ωB97M-V//ωB97X-D3(BJ) gives gaseous SiH3Br (name: bromosilane) a change in the cation's energy on relaxing from the neutral's geometry of -0.27 eV.
ωB97M-V//ωB97X-D3(BJ) predicts that gaseous ScCl3(OH2) (name: aquatrichloroscandium) has a change in the cation's energy on relaxing from the neutral's geometry of -0.92 eV and a change in the anion's energy on relaxing from the neutral's geometry of -0.67 eV.
ωB97M-V//ωB97X-D3(BJ) gives gaseous AlH2(NEt2) (name: (diethylamido)dihydridoaluminium) a change in the cation's energy on relaxing from the neutral's geometry of -0.42 eV.
ωB97M-V//ωB97X-D3(BJ) predicts that gaseous AlH(AsH3) (name: (arsine)hydridoaluminium) (remark: the neutral has a lower form) has a change in the cation's energy on relaxing from the neutral's geometry of -0.41 eV and a change in the anion's energy on relaxing from the neutral's geometry (the anion is rearranged) of -1.87 eV.